Crystal	Space group	Method	E_form [eV/atom]
Cu3MnO5	C2221	DFT (r2SCAN)	-0.98